DFT results

With HSE03, we obtain for La3GaC [#221] a VRH Poisson's ratio of 0.219, a polycrystalline longitudinal elastic wave velocity v_l of 4.361 km s⁻¹, a transverse elastic wave velocity in the polycrystal of 2.616 km s⁻¹ and a Debye temperature Θ_D from the average sound velocity of 283.6 K.

Calculations on half-Heusler TaIrGe (+2% (110) biaxial strain, out-of-plane dimension fixed) with DFT-PBEsol yield a low-frequency dielectric constant of 27.3.

With DFT-r2SCAN, we obtain for NaGaAsH [#156] a CBM effective mass of 0.11 m0.

Calculations on GeSi2 [#156] (+2.4% axial strain along [0001] at fixed cross-section) with DFT-HSE06 yield a calculated electronic band gap of 1.08 eV.

Calculations on Ca2AlGaO5 [#8] with DFT-r2SCAN yield a volume of 11.8 Å^3/atom.

With DFT-HSE06, we obtain for SrPtAs [P63/mmc] a density of states within about 0.2 eV of the Fermi energy of 0.550 states/eV per atom.

Calculations on CaZrGa [#129] with WC yield a formation energy per atom of -0.31 eV/atom.

Calculations on Pd3In [#221] ((111)-plane biaxial strain: -1.5%) with DFT (LDA) (remark: without LO-TO splitting) yield an ω_max(Γ) of 227 cm^-1.

Calculations on GaS (gallium(II) sulfide) [#58] (+2% uniaxial strain parallel to [100]) with DFT-r2SCAN yield a calculated electronic band gap of 2.04 eV. Experiment gives unstrained GaS (P63/mmc) a band gap of 2.5 eV.

With DFT-HSE06, we obtain for Ca4TeSI2 [#10] a volume of 30.3 Å^3/atom.

With optB86b-vdW, we obtain for RbCsAg3AuP2 [#8] a formation energy per atom of -0.20 eV/atom.

Calculations on Sc4Se5S [#43] with DFT-PBEsol yield a calculated electronic band gap of 0.42 eV.